When CaScTaIr2 in I-4m2 is calculated with DFT (PBEsol) (remark: without LO-TO splitting), the ω_max(Γ) is 285 cm⁻¹. When TiAg2 intermetallic in P6/mmm is calculated with DFT (PBEsol) (remark: without LO-TO splitting), the ω_max(Γ) is 199 cm⁻¹. We ran r2SCAN meta-GGA on Zr2MnRh in P4/mmm (remark: without LO-TO splitting) and found that its ω_max(Γ) is 270 cm⁻¹. We ran PET-OMat-S (machine-learned potential) on lanthanum iron silicide (LaFe2Si) in R3m (remark: without LO-TO splitting) and found that its ω_max(Γ) is 360 cm⁻¹. When lanthanum rhodium germanide (La2Rh3Ge) in P6_3/mmc is calculated with DFT (PBEsol) (remark: without LO-TO splitting), the ω_max(Γ) is 230 cm⁻¹. We ran PET-OMat-S (machine-learned potential) on hafnium zirconium molybdenum nitride (Hf2ZrMo3N6) in P-62m (remark: without LO-TO splitting) and found that its ω_max(Γ) is 597 cm⁻¹. We ran DFT (PBEsol) on LaRuPdSi2 in I-4m2 (remark: without LO-TO splitting) and found that its ω_max(Γ) is 361 cm⁻¹. We ran PET-MAD-S 1.6 (machine-learned potential) on Pt2AgGa2 in P4/mbm (remark: without LO-TO splitting) and found that its ω_max(Γ) is 240 cm⁻¹. When Pt3Cu4Al intermetallic in R3m is calculated with EAM (force field) (remark: without LO-TO splitting), the ω_max(Γ) is 278 cm⁻¹. We ran PET-OMAD-S (machine-learned potential) on barium magnesium aluminum silicide (BaMgAl2Si) in Imm2 (remark: without LO-TO splitting) and found that its ω_max(Γ) is 339 cm⁻¹. When In2GaNSb2 in P3m1 is calculated with DFT (PBEsol) (remark: without LO-TO splitting), the ω_max(Γ) is 495 cm⁻¹. We ran PET-OMat-S (machine-learned potential) on NiAgBi2 intermetallic in P-3m1 (remark: without LO-TO splitting) and found that its ω_max(Γ) is 173 cm⁻¹. When TaOsSb in F-43m is calculated with PET-MAD-S 1.6+D3(BJ) (machine-learned potential) (remark: without LO-TO splitting), the ω_max(Γ) is 208 cm⁻¹. We ran DFT (PBEsol) on Pb3SSeTe in C2/m (remark: without LO-TO splitting) and found that its ω_max(Γ) is 187 cm⁻¹. We ran EAM (force field) on CoAl5 in P-3m1 (remark: without LO-TO splitting) and found that its ω_max(Γ) is 306 cm⁻¹. We ran SevenNet-0 (machine-learned potential) on Ni7Zn3 intermetallic in C2/m (remark: without LO-TO splitting) and found that its ω_max(Γ) is 264 cm⁻¹. When AuCu2NiSn2 intermetallic in C2/m is calculated with SevenNet-l3i5 (machine-learned potential) (remark: without LO-TO splitting), the ω_max(Γ) is 198 cm⁻¹. When PdNi6 intermetallic in R-3m is calculated with MACE-MPA-0 (machine-learned potential) (remark: without LO-TO splitting), the ω_max(Γ) is 273 cm⁻¹. We ran SevenNet-0 (machine-learned potential) on ZrNbGa intermetallic in I4/mmm (remark: without LO-TO splitting) and found that its ω_max(Γ) is 205 cm⁻¹. When MnFeAl2 intermetallic in I-4m2 is calculated with MACE-MPA-0 (machine-learned potential) (remark: without LO-TO splitting), the ω_max(Γ) is 304 cm⁻¹. We ran DFT (PBEsol) on AlTiSiN in P63mc (remark: without LO-TO splitting) and found that its ω_max(Γ) is 539 cm⁻¹. When NbRh4Al5 intermetallic in P4/mmm is calculated with DFT (PBEsol) (remark: without LO-TO splitting), the ω_max(Γ) is 407 cm⁻¹. We ran DFT (PBEsol) on MgZnIn intermetallic in P-6m2 (remark: without LO-TO splitting) and found that its ω_max(Γ) is 182 cm⁻¹. When Ca2Cu3Ga intermetallic in P6_3/mmc is calculated with PET-MAD-S 1.6 (machine-learned potential) (remark: without LO-TO splitting), the ω_max(Γ) is 221 cm⁻¹.